First-principles data

## Fe₃VS₄ [#9]
r²SCAN+rVV10 results
net magnetic moment μ: 0.00 μB per atom